Si(111) with an on-top H monolayer (one per top Si) plus an additional 5.2 HF per nm², recoil ejection of SiF3 from the surface, recoil: 6.271 eV to whole SiF$_{3}$, direction: outward normal, surface attachment: 1 Si-Si bond, depth of group's Si below highest atom: 1.13 Å, cell: 1.15 nm², temperature: 0 K, one trajectory
functional: r²SCAN molecular dynamics
sphere-integrated magnetic moment on the SiF$_{3}$ fragment after 146.8 fs: 0.00 μ_B
sphere-integrated magnetic moment on the SiF$_{3}$ fragment after 191.8 fs: 0.02 μ_B